Simulation summary

With r²SCAN with semicore states, we obtain for a Zn atom (bonded to 4 O at 1.93 to 2.02 Å) (the lower in coupling of 2 such) in InGaZnO4 in a low-density amorphous state at 5.24 g/cm³ (defect-free, quenched sample 8) (remark: such values missed their lab check; a learned potential made the glass) a C_Q(⁶⁷Zn) of -23.6 MHz.